Computed values

TASK predicts that the oxygen vacancy with an added fluorine atom near the interface of amorphous SiO₂ deposited on monolayer MoS₂ (1.8 Å from interface 1 on the amorphous SiO₂ side) (remark: one site in one model; includes a wider rearrangement of the stack; the same calculation in HSE06 missed its lab check) has a transition level above valence band of monolayer MoS2 (+1/0) of 1.16 eV.
TASK gives an O dangling bond with two Al back bonds close to the interface of amorphous Al₂O₃ on monolayer MoS₂ (1.3 Å from interface 1 on the amorphous Al₂O₃ side) (remark: one site in one model; the defect moves or rebonds away from this site; includes a wider rearrangement of the stack; its depth differs with its charge; the same calculation in HSE06 missed its lab check) a transition level above valence band of monolayer MoS2 (+1/-1) of 0.25 eV.